Simulation summary

Calculations on Ca6ZnIn5 (space group Cmmm) with r²SCAN yield a shortest Ca–Zn bond length of 3.24 Å and a shortest Ca–In bond length of 3.27 Å.
Calculations on Ga2HfCl6 (space group P-31m) with r2SCAN+rVV10 yield an effective mass of holes in the a–b plane of 0.52 m₀ and a hole mass parallel to the c-axis of 4.0 m₀.
With r²SCAN, we obtain for MgRhIrGe (space group F-43m) a 4d-projected local density of states at the Fermi level per eV per rhodium atom of 0.64, a 5d-projected local density of states at the Fermi level per eV per iridium atom of 0.46, a 4s-projected local density of states at the Fermi level per eV per germanium atom of 0.051 and a 4p-projected local density of states at the Fermi level per eV per germanium atom of 0.20.
Calculations on NaBa2LaS4 (space group P2/m) with r2SCAN+rVV10 yield a cell volume per atom of 28.8 A^3/atom.
With r²SCAN, we obtain for Sc3RhPtGa3Ge (space group P-6) a D(EF) of 0.41 per eV per atom.
Calculations on CeRhAl4Si2 (space group P4/mmm) with r²SCAN yield a zz component of the Si electric-field-gradient tensor in its principal axis system of 0.24 ×10²¹ V/m² and a Si-site field-gradient asymmetry parameter of 0.88.
Calculations on Sr2ZnRhO6 (space group R-3) with r²SCAN yield a density of 5.96 g/cm^3.
With r²SCAN, we obtain for SrCa2Rh6P6 (space group Immm) an E_form of -1.03 eV per atom.
With r2SCAN+U, we obtain for SrNiCoF6 (space group P-31c) a shortest Ni–F bond length of 2.01 Å, a shortest Co–F bond length of 2.04 Å and a shortest Sr–F bond length of 2.43 Å.
With r2SCAN+U, we obtain for Zn3MnO4 (space group I-42m) an effective mass of electrons of 0.22 m₀.
Calculations on NbRuPtZn (space group I-4m2) with r²SCAN yield a Re(ε) at 633 nm of 11 and an optical dielectric constant (imaginary part, 633 nm) of 30.
Calculations on Zr2Ti3Ru (space group R-3m) with r²SCAN yield a mean net atomic charge of Zr from Bader analysis of 0.62 e, a mean net atomic charge of Ti from Bader analysis of 0.46 e and a mean net atomic charge of Ru from Bader analysis of -2.63 e.
Calculations on CaFeTeO6 (space group P-31c) with r2SCAN+U yield an E_form of -1.82 eV per atom.
With r²SCAN, we obtain for CrCoPt2 (space group P4/mmm) a net magnetization of 0.30 Bohr magnetons per atom.
With r²SCAN, we obtain for Pd5Cu6Zn (space group Immm) a mean net atomic charge of Pd from Bader analysis of -0.32 e, a mean net atomic charge of Cu from Bader analysis of 0.19 e and a mean net atomic charge of Zn from Bader analysis of 0.42 e.
With r²SCAN, we obtain for YNiPdSn (space group F-43m) an occupation n_4d per Y atom of 2.2, a normalized first moment of the occupied Y 4d projected density of states about EF of -2.79 eV, an occupation n_3d per Ni atom of 9.0, a normalized first moment of the occupied Ni 3d projected density of states about EF of -1.50 eV, an occupation n_4d per Pd atom of 9.3 and a normalized first moment of the occupied Pd 4d projected density of states about EF of -3.45 eV.
Calculations on VCr2Ir5 (space group Immm) with r²SCAN yield a mean net atomic charge of V from Bader analysis of 1.31 e, a mean net atomic charge of Cr from Bader analysis of 0.99 e and a mean net atomic charge of Ir from Bader analysis of -0.66 e.
With HSE06, we obtain for CsCuAuS2 (space group Cmme) a highest Cu on-site moment magnitude within atom-centered spheres of 0.32 μB and a highest S on-site moment magnitude within atom-centered spheres of 0.16 μB.
Calculations on La8Cu3O16 (space group P1) with HSE06 yield a theoretical band gap of 1.17 eV.
Calculations on Na3YBi2S6 (space group C2/m) with r2SCAN shifted to the HSE06 gap+SOC yield a n(589 nm, E ⊥ ab) of 2.85, a refractive index na at 589 nm of 3.27 and a refractive index at 589 nm for light polarized along b of 3.28.
With r²SCAN, we obtain for La6Ir2O (space group P21/c) an elastic shear modulus of 19.5 GPa, an elastic modulus of 52.2 GPa, a Poisson ratio of 0.34, a density of 8.21 g/cm^3, a bulk modulus (K) of 53.0 GPa and an elastic anisotropy (universal index) of 0.20.
Calculations on Mg5CuIn4 (space group P4/mmm) with r²SCAN yield a stiffness matrix element C11 of 72.7 GPa, a stiffness matrix element C12 of 35.0 GPa, a stiffness matrix element C13 of 46.1 GPa, a stiffness matrix element C33 of 58.7 GPa, a stiffness matrix element C44 of 16.9 GPa and a stiffness matrix element C66 of 30.5 GPa.
With r2SCAN+SOC, we obtain for Li2GdYF8 (space group I-4) a spin contribution to the magnetization of 0.56 T.
Calculations on Ra2PbCeO6 (space group R-3) with r²SCAN yield an E_form of -2.65 eV per atom.
With r²SCAN, we obtain for Cu2Ga3Al (space group P-4m2) an occupation n_3p per Al atom of 2.1 and a normalized first moment of the occupied Al 3p projected density of states about EF of -3.95 eV.
Calculations on Sr2Cu2ZnO2Se2 (space group I4/mmm) with r²SCAN yield an electron DOS effective mass of 0.18 m₀, a 300 K effective density of conduction-band states NC of 2e+18 cm^-3, an energy separation to the next conduction band of 1.50 eV, a valence-band hole effective mass of 1.1 m₀, a hole DOS mass mdh of 3.3 m₀ and a valence band effective density of states Nv at 300 K of 1.5e+20 cm^-3.
Calculations on ZnAlCr4S8 (space group F-43m) with r²SCAN yield an intensity reflection coefficient at 450 nm of 30 %, an intensity reflection coefficient at 550 nm of 29 %, an intensity reflection coefficient at 633 nm of 25 % and an intensity reflection coefficient at 650 nm of 25 %.
Calculations on Ti2PdPtZn4 (space group P-4m2) with r²SCAN yield an occupation n_3d per Ti atom of 3.2, a normalized first moment of the occupied Ti 3d projected density of states about EF of -1.82 eV, an occupation n_4d per Pd atom of 9.3, a normalized first moment of the occupied Pd 4d projected density of states about EF of -3.68 eV, an occupation n_5d per Pt atom of 9.0 and a normalized first moment of the occupied Pt 5d projected density of states about EF of -3.90 eV.
With r²SCAN, we obtain for LiBiF4 (space group I41/a) an electron DOS effective mass of 4.9 m₀, a 300 K effective density of conduction-band states NC of 2.7e+20 cm^-3, an energy separation to the next conduction band of 0.39 eV, a valence-band hole effective mass of 3.9 m₀, a hole DOS mass mdh of 4.9 m₀ and a valence band effective density of states Nv at 300 K of 2.7e+20 cm^-3.
Calculations on C12H9ClN2S (space group P-1) with r2SCAN+rVV10 yield an occupation n_3p per S atom of 3.8, an occupied S 3p band center relative to the valence band maximum of -4.15 eV, an occupation n_3p per Cl atom of 5.1 and an occupied Cl 3p band center relative to the valence band maximum of -3.85 eV.
With r2SCAN+rVV10, we obtain for AuIrTe4 (space group P2/m) a Fermi-level DOS including spin-orbit effects of 0.17 per eV per atom.
With r²SCAN, we obtain for SrSiS3 (space group C2/m) an occupation n_3p per Si atom of 2.2, an occupation n_3p per S atom of 4.9 and an occupied S 3p band center relative to the valence band maximum of -2.13 eV.